DFT results

Formula & Symmetry & System & Functional & Remark & Result \\
\hline
Al4Ni3Pt & Cmmm, orthorhombic & - & LAK & - & volume 12.7 Å³/atom \\
Pd3Se5Te & R3, rhombohedral & - & HSE06 & - & formation energy -0.32 eV/atom \\
B19 AuTi martensite & - & -3% biaxial strain in the (100) plane, other dimensions held & PBEsol & without LO-TO splitting & highest zone-center phonon 271 cm-1 \\
F6InMg & Fm-3m, cubic & - & MGGAC & - & density of states within about 0.2 eV of the Fermi level 1.286 states/eV per atom \\